crystal & space group & functional & remark & result \\
\hline
Ca6Co9Ni4Pb & I4/mcm & r²SCAN & the magnetic order is undecided & net magnetization 0.86 μ_B/atom \\
LiTlZn2Te4 & I-42m & r2SCAN+rVV10 & - & net magnetization 0.00 μ_B/atom \\
PbPtS3 & Pnma & r2SCAN+rVV10 & - & average volume per atom 20.7 Å³ per atom \\
Na3BS3 & R32 & GGA-PBE & - & modulus of rigidity (G) 9 GPa; tensile modulus 22 GPa \\
CoFe2S6 & Pnnm & r2SCAN+rVV10 & - & average volume per atom 13.6 Å³ per atom \\
Sr3Fe2O5 & Immm & r2SCAN+U & - & formation energy -2.46 eV/atom \\
Ti2O2(BO3) & C2/c & GGA-PBE & - & volumetric mass density 3.92 g/cc; formation energy ΔE_cp relative to the most competing phases 99 meV/atom; cohesive energy of the solid 6.76 eV/atom; electronic density of states at the Fermi level N(E_F) 0.34 per eV per atom \\
TaCo3Ir & Cmmm & r²SCAN & - & magnetic polarization (J = μ_0M) from r2SCAN 0.73 T \\
MgSO4 & I-4 & DD-r2SCANH & - & calculated band-gap energy 11.07 eV \\
Li2MnOS & I212121 & r²SCAN & - & average volume per atom 12.4 Å³ per atom \\
NaMg3InTe5 & P3m1 & r²SCAN & - & optical dielectric constant calculated with r2SCAN 6.30 \\
KSnSb & P63mc & r2SCAN+rVV10 & - & volumetric mass density 4.26 g/cc; formation energy ΔE_cp relative to the most competing phases 28 meV/atom; cohesive energy of the solid 2.80 eV/atom \\
Li2CrO3 & P21/m & r2SCAN+U & - & net magnetization 0.00 μ_B/atom \\
BaCuSF & Cmcm & DD-r2SCANH with spin-orbit coupling & - & lowest direct band-to-band transition energy minus band gap in DD-r2SCANH 0.00 eV \\
ZrGeO4 & I41/a & HSE06 & - & calculated min. direct gap 5.93 eV \\
LaEuO2I2 & P4mm & r²SCAN & - & average volume per atom 26.8 Å³ per atom \\